Simulation summary

| Compound | Case | Method | Remark | Result |
|---|---|---|---|---|
| the aqueous oxidation of the Si-Si bond of SiH(OSiH3)(SiH3)-SiH3 (a cluster model of silicon's native oxide) by H2O2 | 3 further explicit waters, etchant at 1 mol/L, multistep oxidation | r2SCAN-D4/SMD//B3LYP-D4 | this method missed its lab check | Gibbs free energy of the reactant complex relative to the separated reactants at 25 °C 27.8 kJ/mol; free energy of the adduct intermediate relative to the isolated reactants at 25 °C 60.5 kJ/mol; ΔG‡ of TS2 measured from the separated reactants at 25 °C (Si–O formation with Si–Si and O–O scission and 2 H transfers) 60.0 kJ/mol; G(product complex) − G(separated reactants) at 25 °C -486.9 kJ/mol |
| Si-O scission by HO$_{2}$⁻(aq) (no O-O scission in the anion, SiO$_{2}$ modeled as the cluster Si(OH)$_{2}$F-OSi(OH)$_{3}$) | 3 further explicit waters, etchant at 1 mol/L, associative path | PBE0-D3(BJ)/SMD//B3LYP-D4 | this method missed its lab check; the change with temperature is unreliable | lg(k/s⁻¹) per bond from Eyring theory at 80 °C and c(etchant) = 1 mol/L 4.2 |
| Al(CH3)3 adsorbed on Al/Ni-terminated NiAl(110) precovered with 2.4 acac per nm² | 1.64 nm² cell, acac: acetylacetonate | rev-vdW-DF2 | - | adsorbate net charge from Bader charge analysis -0.17 e; change in work function due to adsorption 0.08 eV; wavenumber of the stiffest harmonic adsorbate mode 3031 1/cm |
| gaseous GaMe(SH) | name: methyl(sulfanyl)gallium | ωB97X-D3(BJ) | - | Ga partial atomic charge (Hirshfeld) 0.31 e; Hirshfeld charge of the methyl ligand -0.13 e; q$_{Hirshfeld}$(SH) -0.18 e; unpaired spin population on gallium from Hirshfeld analysis 0.70; methyl Hirshfeld spin population 0.16; Hirshfeld spin population on the sulfanyl ligand 0.14 |